Simulation summary

An O atom (bonded to 3 In and 1 Zn; 3.94 Å from the defect) at interstitial H (charge -1; as H on metal; nearest metals In at 1.9 Å, In at 1.9 Å, In at 3.1 Å, In at 3.3 Å and Zn at 3.4 Å) in amorphous In-Zn oxide (In:Zn = 5:1) was studied in DFT (r2SCAN) (remark: such values missed their lab check; a learned potential made the glass; usually not the lowest form at this charge), where its ¹⁷O NMR quadrupolar coupling parameter C_Q equals 1.92 MHz and its electric field gradient asymmetry parameter equals 0.66. The band of the bend of OH bonded to Ga and In (mixed with the antisymmetric deformation of SiH3 bonded to O; umbrella of SiH3 bonded to O; the higher in wavenumber of 2 such; one mode per cell) at the reacting site after the step O-H* + SiH3(NiPr2) → O-SiH3* + HNiPr2 on amorphous InGaZnO4 with 6.9 OH/nm² (1.2 nm² cell) was studied in r²SCAN+rVV10 (remark: such values missed their lab check in r2SCAN+rVV10; one small patch, and a learned potential made the glass; the product may have lower forms), where its harmonic vibrational frequency equals 1007 cm-1 and its harmonic vibrational frequency upon H-to-D isotopic substitution equals 747 cm-1. Within rev-vdW-DF2, the reaction SiCl3OC(CH3)(CHC(CH3)(O))* → acac* + SiCl3* on Ni/Si-terminated NiSi(010) (axes b < a < c) (acac: acetylacetonate) (remark: this method missed its lab check; a lower, chelated state may have been missed; the path may rise further; only an estimate, as no saddle converged) is found to have an activation energy from the adsorbed reactant of 0.44 eV. Ni(CH2CHCH2)Cp adsorbed on Si-terminated NiSi2(111) precovered with 15.6 Ni per nm² (1.15 nm² cell) was studied in rev-vdW-DF2 (remark: this method missed its lab check on clean surfaces; it binds differently on the clean surface), where its change in adsorbate binding energy from the clean surface (positive = weakened, negative = strengthened) equals -0.75 eV. Within r²SCAN+rVV10//rev-vdW-DF2, the reaction Rh(EtCp)(CO)2* + O* → Rh(EtCp)(CO)* + CO2* on Rh(111) precovered with 7.6 O per nm² (1.57 nm² cell) (remark: the same calculation in rev-vdW-DF2 missed its lab check on clean surfaces' barriers; the layer has a lower arrangement that the search missed; the layer rearranges into a higher form than its reference, and a lower one may exist; the search may have missed a lower arrangement of the layer; the slab's lower magnetic state isn't used; the clean surface's cell may differ in width) is found to have a transition-state energy relative to that on the clean surface, both referenced to the gas phase of 1.34 eV. Within r²SCAN ΔSCF on r²SCAN+rVV10 geometries, a Br atom (bonded to Ti of the surface) of adsorbed atomic Br on bare, unpassivated (100) TiN (coverage 0.86 per nm²) (remark: not checked against measurements) is found to have a ΔBE(Br 3d5/2) vs. Br bonded to H in HBr(g) (adsorbate-free surface work function Φ added) of -6.14 eV, a Br 3d5/2 BE shift, initial-state part (adsorbate-free surface WF added, reference: Br bonded to H in gas-phase HBr) of -2.94 eV and a Br 3d5/2 BE shift due to final-state effects, referenced to Br bound to H in HBr vapor (WF of the adsorbate-free surface added to the BE) of -3.20 eV. anatase TiO2 (I41/amd) with F on 1.56% of the O sites (9.1×10²⁰ cm⁻³) (periodic array of neutral dopants, at the undoped r2SCAN lattice, no spin-orbit coupling) was studied in LAK on r²SCAN geometries (remark: the same calculation in HSE06 missed its lab check), where its electron effective mass from the plasma frequency (undoped host, rigid bands, same n) equals 0.905 m₀ and its unscreened plasmon energy of the undoped host at matched electron density in the rigid-band approximation (RBA) equals 1.18 eV. Within ωB97X-D3(BJ), the product complex of the gas-phase protonolysis Hf(N(CH3)2)4 + HI → Hf(N(CH3)2)3I + HN(CH3)2 (singlet) is found to have a Hf–N distance (bond broken in the reaction) of 2.50 Å, a bond order (Mayer) of the Hf–N bond broken on going from reactants to products of 0.29, a H–I distance (bond broken in the reaction) of 3.21 Å, a bond order (Mayer) of the H–I bond broken on going from reactants to products of 0.00, a distance between the Hf and I atoms that become bonded in the reaction of 2.79 Å and a Mayer bond order for the hafnium–iodine bond established in the course of the reaction of 0.94.